## AlN, Sc at the Al position paired with Sc at the Al position, net charge 0 e
r²SCAN results
remark: such values missed their lab check
initial-state ΔBE(N 1s) vs. defect-free crystal (single atom at r = 1.3 Å from defect center): -0.25 eV
initial-state ΔBE(N 1s) vs. defect-free crystal (single atom at r = 2.1 Å from defect center): -0.02 eV
initial-state EB(defective) − EB(pristine) for N 1s, averaged over 2 atoms 2.6 Å from the defect center: -0.24 eV
initial-state EB(defective) − EB(pristine) for N 1s, averaged over 2 atoms 3.1 Å from the defect center: -0.28 eV
initial-state ΔBE(N 1s) vs. defect-free crystal (single atom at r = 3.5 Å from defect center): -0.12 eV
initial-state ΔBE(N 1s) vs. defect-free crystal (single atom at r = 4.3 Å from defect center): 0.42 eV

## zinc blende BN, vacancy on the N sublattice paired with Be at the B position, net charge 0 e
r²SCAN results
remark: such values missed their lab check
initial-state EB(defective) − EB(pristine) for N 1s, averaged over 3 atoms 2.0 Å from the defect center: -1.04 eV
initial-state EB(defective) − EB(pristine) for N 1s, averaged over 6 atoms 2.6 Å from the defect center: 0.24 eV
initial-state EB(defective) − EB(pristine) for N 1s, averaged over 3 atoms 3.2 Å from the defect center: 0.31 eV